Simulation summary

Formula, Space group, Method, Remark, Enthalpy of mixing ΔH_mix from the Pmmm end members Mo2RhCo and Ta2RhCo [meV atom⁻¹]
Ta3MoRh2Co2, Fmm2, DFT-LDA, doubtful: it includes the strain energy of another functional's geometry, -10.75